DFT results

* Ni3Al (Pm-3m), interstitial He, under 1 bar of He, if no compound forms: r2SCAN meta-GGA (remark: not checked against measurements; run without spin, though r2SCAN would give the crystal moments) base-10 logarithm of the solid solubility of helium at 100 °C in atoms per matrix atom -64.8, base-10 logarithm of the solid solubility of helium at 400 °C in atoms per matrix atom -38.6, base-10 logarithm of the solid solubility of helium at 800 °C in atoms per matrix atom -26.4